DFT results

[rMS-RPBEl] monoclinic Si4Ta3TiZr (P2_1) (remark: doubtful: it includes the strain energy of another functional's geometry): enthalpy of mixing ΔH_mix from the P21/c end members Ti2Ta3Si4 and Zr2Ta3Si4 = 4.780 meV atom⁻¹
[r2SCAN+SOC] triclinic Si8Ta6Ti3Zr (P1) (remark: doubtful: it includes the strain energy of another functional's geometry): enthalpy of mixing ΔH_mix from the P21/c end members Ti2Ta3Si4 and Zr2Ta3Si4 = 2.866 meV atom⁻¹